At the r2SCAN+rVV10 level, the etch step (*Si)SiF3 + F2(g) → *SiF + SiF4(g) (F2 breaking the last Si-Si back bond; once the site has reacted with 2 HF) on Si(111) with one H bonded to every outermost Si atom (1.15 nm² cell) shows a length of the new Si-F bond in the product of 1.63 Å. At the r2SCAN+rVV10 level, the etch step (*O)3SiH + HF(g) → (*O)3SiF + H2(g) (HF replacing H) on α-cristobalite SiO2(101) with 4.9 single silanols per nm² (1.63 nm² cell) shows a length of the new Si-F bond in the product of 1.58 Å.